{"compound": "a-SiO2 with an OH site density of 4.1 sites/nm²", "system": "reaction [C4H7O2]* + HfCl4 → Cl* + [C4H7O2]HfCl3 at a full inhibitor layer of butanoic acid (bound by nPrCOOH + OH* → C4H7O2* + H2O; 3.4 per nm²), less one molecule per cell,, supercell area 1.45 nm², p_gas = 10 Pa", "method": "transition-state theory on rev-vdW-DF2//r²SCAN+rVV10", "remark": "not checked against measurements; a higher saddle may lie on the way; an unconfirmed saddle; one patch of a glass that a learned potential made; the slab has a lower form; with estimated vibrations", "base-10 logarithm of the unimolecular rate constant from the adsorbed state in s⁻¹ at 250 °C": -4.4}
{"compound": "amorphous InGaZnO4 generated with a cooling rate of 270 K/ps", "system": "Ga atom (bonded to 4 O at 1.82 to 1.88 Å), defect-free, melt-quenched sample 3", "method": "r²SCAN", "remark": "such values missed their lab check; a learned potential made the glass", "⁷¹Ga NMR quadrupolar coupling parameter C_Q [MHz]": -16.2, "EFG asymmetry parameter η": 0.85}
{"compound": "hexagonal tungsten monocarbide", "space_group": "No. 187", "system": "substitutional Mn impurity at the C site", "method": "RPBE on r²SCAN geometries", "remark": "not checked against measurements", "Mn impurity formation energy, referenced to bulk Mn and diamond [eV]": 5.18}
{"compound": "hydrogenated amorphous silicon carbonitride (SiCN:H) with 39% H (modelled as Si36N22C28H54)", "system": "reaction Si-H + HF → Si-F + H2 of one molecule with one Si-H bond, at one 1.47 Å bond picked as typical, with the attacked Si bonded to 1 H and 3 N, and the leaving H to 1 Si", "method": "PBE0-D3(BJ) on r²SCAN+rVV10 geometries", "remark": "barely checked against measurements; the glass is a bond-switching model; probably about 0.2 eV too low, to judge by coupled cluster on molecules", "E_TS (vs. free gas + empty glass) [eV]": 1.31, "ΔE‡ relative to the molecule's lowest minimum beside the bond [eV]": 1.69}
{"compound": "unsupported AlN(110) film (NaCl structure, Fm-3m, 6 cation layers)", "system": "unpassivated", "method": "r²SCAN+rVV10", "remark": "not checked against measurements", "mean cation q_Bader (cation layer 1 from the surface, two-face average) [e]": 2.30, "mean cation q_Bader (cation layer 2 from the surface, two-face average) [e]": 2.46, "mean cation q_Bader (cation layer 3 from the surface, two-face average) [e]": 2.47}
{"compound": "gaseous WF5(OH)", "system": "name: pentafluoro(hydroxo)tungsten", "method": "ωB97X-D3(BJ)", "zero point energy (ZPE) [eV]": 0.685, "harmonic frequency of the softest vibrational mode [cm^-1]": 116, "highest harmonic frequency ω_max [cm^-1]": 3941}
{"compound": "C-type scandium(III) oxide", "system": "In at the Sc position (InSc), at the 8a Wyckoff position, CN = 6 (O), d_avg = 2.12 Å, Δμ_i = 0 for all exchanged species, referenced to the pure elements", "method": "r²SCAN with HSE06 band edges", "remark": "not checked against measurements", "midgap formation energy [eV]": 5.26, "ground-state defect charge for E_F − E_V = E_g/2 [e]": 0.00}
{"compound": "β-Si3N4(0001) terminated with 6.0 NH2 and 6.0 NH groups per nm²", "system": "reaction N-H* + N-Si(SiCl3)Cl2* → (N)2Si(SiCl3)Cl* + HCl (later ligand exchange; following N-H* + Si2Cl6 → N-Si(SiCl3)Cl2* + HCl; the grafted Si is bonded to one NH of the surface; SiCl3 = trichlorosilyl), periodic surface cell, 1.50 nm²", "method": "rev-vdW-DF2//r²SCAN+rVV10", "remark": "r2SCAN+rVV10 missed its lab check on barriers; may be largely strain; other bonds change too; the saddle may be that of another motion", "reverse activation energy from the adsorbed products [eV]": 0.81, "overall activation energy, largest rise from any state to a later one, with desorption included [eV]": 1.76}
{"compound": "bare C54-phase TiSi2(001)", "system": "surface Ti atom (bonded to 8 Si, and to S of the adsorbate; level with the adsorbate-free surface's top heavy atom) beside intact adsorbed thiophene, θ = 0.64 nm⁻²", "method": "RPBE ΔSCF on r²SCAN+rVV10 geometries", "remark": "its lab check passed, but had no case like this; the thin slab distorts; the surface is metastable, as it has a lower form; its calibration, in a metal, may not carry over", "Fermi-referenced Ti 2p3/2 XPS binding energy calibrated to a single measured peak [eV]": 453.87}
{"compound": "chain-C6 adsorbed on Mo(321)", "system": "chain-C6: a chain of bare carbon atoms", "method": "r²SCAN+rVV10//rev-vdW-DF2", "remark": "the same calculation in rev-vdW-DF2 missed its lab check", "formation energy with CH4(g) and H2(g) as reference states [eV]": 7.43}
{"compound": "defect complex of an oxygen vacancy and an added chlorine atom near the a-SiO2/a-InGaZnO4 heterointerface", "system": "a-InGaZnO4 side of interface 2, d = 0.7 Å", "method": "HISS", "remark": "one site in one model; a lower structure may be missing; not checked against measurements", "energy released on binding a free Cl atom, with the Fermi level at the valence-band maximum of amorphous InGaZnO4 [eV]": -0.95, "binding energy E_b referenced to an isolated Cl atom, positive for a bound state, for the Fermi level at the middle of the amorphous InGaZnO4 band gap [eV]": 0.83, "E_bind of Cl (isolated-atom reference, positive = stable against loss of the atom), E_F at the amorphous InGaZnO4 CBM [eV]": 2.61}
{"compound": "gas-phase reaction SbBr3 → SbBr2 + Br", "method": "ωB97M-V//PBE0-D3(BJ)", "reaction enthalpy for bond cleavage at 298 K [kJ mol⁻¹]": 255.3, "reaction Gibbs free energy at 298 K and 1 bar [kJ mol⁻¹]": 214, "reaction Gibbs free energy at 500 K and 1 bar [kJ mol⁻¹]": 185, "reaction Gibbs free energy at 700 K and 1 bar [kJ mol⁻¹]": 156}